Computed values

We ran HSE06 on ordered Hf2In0.5Ga0.5 in Cmmm, orthorhombic and found that its density of electronic states g(E) within roughly 0.2 eV on either side of the Fermi level is 0.299 states/eV per atom.

We ran PBEsol on Ti3NiGe2Si2 in Pmm2, orthorhombic and found that its density of electronic states g(E) within roughly 0.2 eV on either side of the Fermi level is 0.571 states/eV per atom.

When B4N3Sb in Amm2, orthorhombic (on the lattice of B4N3As) is calculated with r2SCAN, the density of electronic states g(E) within roughly 0.2 eV on either side of the Fermi level is 0.085 states/eV per atom.

When AuCuIn2Si4 in P3m1, trigonal is calculated with BEEF-vdW (remark: doubtful), the density of electronic states g(E) within roughly 0.2 eV on either side of the Fermi level is 0.483 states/eV per atom.

We ran r2SCAN on W3Mo2 in Fmmm (+1.5% uniaxial strain along [001]) and found that its density of electronic states g(E) within roughly 0.2 eV on either side of the Fermi level is 0.481 states/eV per atom and its σ_uniaxial (tensile > 0) is 5.244 GPa.

We ran PBEsol on Zr4W in I4/m and found that its density of electronic states g(E) within roughly 0.2 eV on either side of the Fermi level is 1.227 states/eV per atom, its Voigt–Reuss–Hill shear modulus is 41.64 GPa, its Young's modulus (Voigt–Reuss–Hill average) is 110.5 GPa, its second-order elastic constant C11 is 154.9 GPa, its second-order elastic constant C12 is 79.73 GPa and its second-order elastic constant C13 is 73.77 GPa.

We ran optB88-vdW on TiNi4Au in F-43m (at 2.5 GPa) and found that its density of electronic states g(E) within roughly 0.2 eV on either side of the Fermi level is 0.666 states/eV per atom.

We ran HSE12 on Pd6CoAl2 in Fmmm, orthorhombic (remark: not the ground state) and found that its density of electronic states g(E) within roughly 0.2 eV on either side of the Fermi level is 0.209 states/eV per atom, its spin polarization near E_F is 9.65 % and its largest local spin magnetic moment μ_spin is 2.583 Bohr magnetons.

When AgCu2Al4 in R-3m, rhombohedral (at 8 GPa) is calculated with r²SCAN+rVV10, the density of electronic states g(E) within roughly 0.2 eV on either side of the Fermi level is 0.255 states/eV per atom.

When Zn4GeTeSe4 in I4/m, tetragonal is calculated with r2SCAN, the density of electronic states g(E) within roughly 0.2 eV on either side of the Fermi level is 0.150 states/eV per atom.

We ran HSE06 on Hf2Se3 in C2/m, monoclinic (on the lattice of Hf2S3) and found that its density of electronic states g(E) within roughly 0.2 eV on either side of the Fermi level is 0.328 states/eV per atom.

We ran PBEsol on FePdCu2 in I-4m2, tetragonal and found that its density of electronic states g(E) within roughly 0.2 eV on either side of the Fermi level is 0.830 states/eV per atom, its mean magnitude of the group velocity on the Fermi surface is 2.865 10⁵ m/s, its spin polarization near E_F is -65.08 %, its largest local spin magnetic moment μ_spin is 2.907 Bohr magnetons, its magnetocrystalline anisotropy energy (positive for an easy axis) is -0.014 meV per atom and its K_MCA (> 0 for an easy axis) is -0.176 MJ/m³.

We ran r2SCAN on NbW4Mo5 in P4/mmm, tetragonal (+2% uniaxial strain along [001], other dimensions held) and found that its density of electronic states g(E) within roughly 0.2 eV on either side of the Fermi level is 0.575 states/eV per atom and its σ_uniaxial (tensile > 0) is 9.426 GPa.

When Sc6RuTe2 in P-62m, hexagonal (-0.75% uniaxial strain along [1-100]) is calculated with PBEsol (remark: doubtful: the cells may differ in a second way, such as a distortion that only some of them made, so their differences needn't come from the stated change), the density of electronic states g(E) within roughly 0.2 eV on either side of the Fermi level is 1.020 states/eV per atom.

We ran WC on ordered Zr0.8Ti0.2Mg in P4/mmm, tetragonal and found that its density of electronic states g(E) within roughly 0.2 eV on either side of the Fermi level is 0.709 states/eV per atom.

We ran PBEsol on BaYb2NiO5 in Immm, orthorhombic (+1.5% uniaxial strain along [001]) (remark: 4f moments left out) and found that its density of electronic states g(E) within roughly 0.2 eV on either side of the Fermi level is 0.322 states/eV per atom, its spin polarization near E_F is -69.11 % and its largest local spin magnetic moment μ_spin is 0.879 Bohr magnetons.